Computed values

Compound, Method, Shortest bond between an Hf atom of the adsorbate and an Hf atom of the surface [angstrom], Shortest Cl–Hf bond length between adsorbate and surface [angstrom], Shortest N–Hf bond length between adsorbate and surface [angstrom], Longest hafnium-carbon bond length in the adsorbate [angstrom], d(C–C) in the adsorbate [angstrom], Longest hafnium-chlorine bond length in the adsorbate [angstrom]
Hf(NH2)CpCl3 adsorbed on Hf/N-terminated HfN(100), rev-vdW-DF2, 3.71, 2.61, 2.29, 2.54, 1.42, 2.57